Calculated properties

Calculations on SrCaSi (space group F-43m) with hybrid DFT (HSE06) (remark: without LO-TO splitting) yield an ω$_{max}$(Γ) of 205 cm^-1.
Calculations on ordered Hg$_{0.25}$Zn$_{0.75}$S$_{0.5}$Te$_{0.5}$ (space group #160) with DFT (r2SCAN) yield a volume of 25.4 Å3/atom.